Simulation summary

orthorhombic Zr2Hf4C3N3 (space group #25), neutral Hf vacancy defect (VHf) (site 4 of 4), 24-atom supercell, elemental reference states
functional: PET-OMat-S (machine-learned potential)
formation energy: 4.82 eV

Ti10Ga6C (space group P-31m)
functional: r2SCAN
density of states within about 0.4 eV of the Fermi level: 0.843 states/eV per atom

MgNi2Ga (space group P4/mmm), (110) surface, 4.1 Å film
functional: r2SCAN
mean distance to the nearest neighbour: 2.496 Å
distance between the film's outermost nuclei: 2.644 Å
shortest distance between two atoms: 2.444 Å

chalcopyrite copper indium telluride, Bi-for-Cu substitution (BiCu), 1 of 8 replaced
functional: rMS-RPBEl
remark: doubtful: it includes the strain energy of another functional's geometry
substitution energy: 2.12 eV

γ-trititanium pentoxide (space group #15)
functional: HSE06
remark: doubtful: the cell isn't fully relaxed
density of states within about 0.4 eV of the Fermi level: 0.110 states/eV per atom

hexagonal Ca3SeC3 (space group #187)
functional: PBEsol
electron effective mass: 1.17 electron masses

tetragonal Cu4Ag3 (space group #139), (100) facet, 5.7 Å thick
functional: LDA
remark: doubtful: it includes the strain energy of another functional's geometry
surface energy: 1.88 J/m²

monoclinic BiScCa2O6 (space group #14), Sb-for-Bi substitution (SbBi), 1 of 4 replaced
functional: LDA
remark: doubtful: it includes the strain energy of another functional's geometry
substitution energy: -2.46 eV

tetragonal RhTi2 (space group #139)
functional: PET-OMat-S (machine-learned potential)
formation energy: -0.61 eV per atom

orthorhombic CdSr2Sb2 (space group #36), (100) facet, 7.1 Å thick
functional: PBEsol
surface energy: 0.79 J/m²

monoclinic InBi2O4F (space group #12), (010) facet, 5.1 Å thick
functional: HSE06
mean distance to the nearest neighbour: 2.111 Å
distance between the film's outermost nuclei: 3.437 Å
shortest distance between two atoms: 1.954 Å

orthorhombic Hg2Cd3S4Te (space group #44), (100) facet, 8.5 Å thick
functional: vdW-DF2
electron affinity: 4.99 eV

tetragonal Zr2N2O (space group #139), neutral N interstitial (N_{i}), 25-site supercell
functional: LDA
net spin moment of the cell: 1 μB
largest spin moment on one atom: 0.597 μB

hexagonal Ru3Ta (space group #194), (0001) facet, 8.7 Å thick
functional: r2SCAN+D3(BJ)-ATM
surface energy: 2.60 J/m²

cubic niobium monoxide (NbO) (space group #221), As-for-Nb substitution (AsNb), 1 of 12 replaced
functional: r2SCAN
density of states within about 0.4 eV of the Fermi level: 0.278 states/eV per atom

hexagonal Mo3CsS3 (space group #176)
functional: WC
calculated band gap: 0.00 eV

LaN2 (space group Fm-3m), (110) surface, 4.1 Å film
functional: PBEsol
density of states within about 0.2 eV of the Fermi level: 0.798 states/eV per atom

rhombohedral PbLi2GeCl6 (space group #146), Na-for-Li substitution (NaLi) (site 1 of 2), 1 of 6 replaced
functional: r2SCAN
lattice constant a: 6.929 Å
lattice constant c: 18.51 Å
mean distance from the doped site to its 6 nearest neighbours: 2.735 Å
change in volume per atom: 3.266 %

YRh3P (space group I4mm), (100) surface, 7.9 Å film
functional: r2SCAN+SOC
density of states within about 0.2 eV of the Fermi level: 0.522 states/eV per atom

rhombohedral SiGe7N16 (space group #148)
functional: HSE06
density: 6.376 g/cm³
mean distance to the nearest neighbour: 1.622 Å
lattice constant a: 6.542 Å
lattice constant c: 16.03 Å
mean distance from Si to its 6 nearest neighbours: 1.921 Å
mean distance from Ge to its 6 nearest neighbours: 1.996 Å

hexagonal manganese (Mn) (space group #194), (0001) facet, 5.9 Å thick
functional: HSE06
work function: 5.42 eV
measured: Mn (I-43m): work function = 3.76 eV (photoelectric)

trigonal NbTa2Hf3C6 (space group #164), neutral antisite Ta on the Hf sublattice (TaHf) (site 2 of 2), 36-atom supercell, elemental reference states
functional: HSE06
remark: doubtful: it includes the strain energy of another functional's geometry
formation energy: 0.78 eV

LiMnF4 (space group P21/c), (010) surface, 11.6 Å film
functional: r2SCAN+rVV10
remark: doubtful: it includes the strain energy of another functional's geometry
surface energy: 0.62 J/m²

monoclinic Al2Cu9Sc (space group #12), neutral Cu vacancy defect (VCu) (7-fold site), 36-atom supercell, elemental reference states
functional: r2SCAN
remark: doubtful: a label or description may not fit the structure that was computed
formation energy: 0.40 eV